Calculated properties

r2SCAN gives ThGe in No. 225 a volumetric mass density of 8.95 g/cc, an energy above the convex hull of competing phases of -157 meV per atom, a cohesive energy per atom of 5.81 eV atom⁻¹ and a total DOS at the Fermi energy of 0.23 per eV per atom. Measurements on ThGe (Fm-3m) find a density of 9.17 g/cm³ (theoretical).
r2SCAN+rVV10 predicts that 1L MoSSe (Se side down) in contact with CoSi$_{2}$(111) has a W$_{ad}$ (unrelaxed) of 0.394 J m-2, an interfacial spacing of 3.12 Å, a contact work function of 5.28 eV and an E$_{vac}$(with sheet) − E$_{vac}$(without sheet) of 0.471 eV.
HSE06 + spin-orbit coupling predicts that In0.8125Al0.1875As0.1875Sb0.8125/In0.5625Al0.4375Sb on InAs0.125Sb0.875(001) has a CBO (In$_{0.5625}$Al$_{0.4375}$Sb relative to In$_{0.8125}$Al$_{0.1875}$As$_{0.1875}$Sb$_{0.8125}$) of 0.488 eV, a VBO (In$_{0.8125}$Al$_{0.1875}$As$_{0.1875}$Sb$_{0.8125}$ relative to In$_{0.5625}$Al$_{0.4375}$Sb) of 0.00490 eV, a theoretical band gap of In$_{0.8125}$Al$_{0.1875}$As$_{0.1875}$Sb$_{0.8125}$ of 0.211 eV and a theoretical band gap of In$_{0.5625}$Al$_{0.4375}$Sb of 0.704 eV.
r2SCAN+rVV10 with HSE06 band edges predicts that ZnO(11$\bar{2}$0)/Cu$_{3}$VS$_{4}$(100) has a VBO (ZnO relative to Cu$_{3}$VS$_{4}$) of -0.694 eV and a CBO (ZnO relative to Cu$_{3}$VS$_{4}$) of -0.174 eV.
r2SCAN+rVV10 with HSE06 band edges predicts that Au$_{2}$O$_{3}$(110) contacted by hexagonal C(0001) (remark: this method failed a lab check: a barrier's change between two metals on one substrate) has a Schottky barrier height for electrons of 1.28 eV and a Schottky barrier height for holes of 1.22 eV.
r2SCAN gives Ba$_{3}$GaO$_{5}$ in No. 140 a max. atomic moment of 0.50 μ_B, a spontaneous magnetization of 0.08 T, a magnitude of the spin polarisation P at the Fermi energy of 100 % and an energy of the lowest non-ferromagnetic order relative to the ferromagnetic state of 24 meV per magnetic atom.
r2SCAN+rVV10 predicts that I4/mcm Hf2Si(211) on Im-3m W(110) has a W$_{sep}$ of 5.11 J m-2, a shortest film–substrate distance of 2.47 Å and a CPD of -0.738 eV.
HSE06 with r2SCAN's spin-orbit shift predicts that a vertical PtSe$_{2}$/Mo$_{0.5}$W$_{0.5}$S$_{2}$ heterostructure of monolayers has a theoretical band gap of Mo$_{0.5}$W$_{0.5}$S$_{2}$ of 2.05 eV and a theoretical band gap of PtSe$_{2}$ of 1.74 eV.
r2SCAN+rVV10 gives Tl(0001) on top of Hf$_{2}$N$_{2}$S(0001) a shortest film–substrate distance of 2.70 Å and an interface dipole potential step ΔV of -0.619 eV.
r2SCAN+rVV10 with HSE06 band edges predicts that rhombohedral Al$_{2}$O$_{3}$(01$\bar{1}$2) contacted by W$_{5}$Si$_{3}$(110), coincidence cell 2 (remark: this method failed a lab check: a barrier's change between two metals on one substrate) has a Schottky barrier height for electrons of 3.68 eV and a Schottky barrier height for holes of 4.52 eV.
r2SCAN+rVV10 predicts that TaN-terminated Ta$_{2}$N($\bar{1}$2$\bar{1}$1) covered by Tl(0001) has a W$_{sep}$ of 1.72 J m-2, an effective work of adhesion min(W$_{sep}$, 2γ_metal) of 0.938 J m-2, an equilibrium wetting angle θ$_{eq}$ of 0 deg and an interfacial separation of 2.46 Å.
r2SCAN predicts that Zr$_{4}$TiN$_{5}$ in No. 87 has a minimal coincident interface area with diamond(001) within 2% mismatch of 51 Å² and a misfit strain for the best simple match to diamond(001) of 11.1 %.